First-principles data

At the r2SCAN meta-GGA level, a (0 1 0)-oriented surface of ordered PdSi0.5Ge0.5 [Pmc21] (d_slab = 6.2 Å) shows a mean nearest-neighbour distance of 2.433 Å, a film thickness (nucleus to nucleus) of 4.954 Å and a minimum distance between any two atoms of 2.367 Å.
At the DFT (PBEsol) level, a (1 1 0)-oriented surface of Al2NiRu [P4/mmm] (d_slab = 8.4 Å) shows a mean nearest-neighbour distance of 2.483 Å, a film thickness (nucleus to nucleus) of 6.323 Å and a minimum distance between any two atoms of 2.417 Å.
At the DFT (PBEsol) level, a (0 1 0)-oriented surface of PdPtSe4 [P21/c] (d_slab = 11.8 Å) shows a mean nearest-neighbour distance of 2.389 Å, a film thickness (nucleus to nucleus) of 10.69 Å and a minimum distance between any two atoms of 2.369 Å.
At the DFT (PBE) level, a (0 0 1)-oriented surface of rutile germanium(IV) oxide (d_slab = 4.4 Å) shows a mean nearest-neighbour distance of 1.795 Å, a film thickness (nucleus to nucleus) of 3.283 Å and a minimum distance between any two atoms of 1.771 Å.
At the DFT (PBEsol) level, a (11-20)-oriented surface of Au2Ba [P6/mmm] (d_slab = 4.8 Å) shows a mean nearest-neighbour distance of 2.957 Å, a film thickness (nucleus to nucleus) of 2.602 Å and a minimum distance between any two atoms of 2.806 Å.
According to DFT-LDA, a (11-20)-oriented surface of B2NP [R3m] (d_slab = 7.2 Å) has a mean nearest-neighbour distance of 1.621 Å, a film thickness (nucleus to nucleus) of 6.570 Å and a minimum distance between any two atoms of 1.465 Å.
At the DFT (PBEsol) level, a (1 1 0)-oriented surface of cubic tripotassium antimonide (d_slab = 11.9 Å) shows a mean nearest-neighbour distance of 3.507 Å, a film thickness (nucleus to nucleus) of 9.877 Å and a minimum distance between any two atoms of 3.444 Å.
At the DFT (PBEsol) level, a (11-20)-oriented surface of delafossite silver aluminium oxide [R-3m] (d_slab = 7.2 Å) shows a mean nearest-neighbour distance of 1.889 Å, a film thickness (nucleus to nucleus) of 5.884 Å and a minimum distance between any two atoms of 1.770 Å.